Computed values

Q: What does DFT-LDA give for a neutral Mo-on-S antisite (site 6 of 7) in TiMo3S7Te in P3m1 (36-atom cell)?
A: The density of states within about 0.4 eV of the Fermi level is 0.447 states/eV per atom.